Simulation summary

compound & symmetry & case & functional & share of the equilibrium shape on {1 1 12} [%] \\
\hline
Sr2Hf7O16 & R-3 & face: (1 1 12) & r²SCAN+rVV10 & 0.00 \\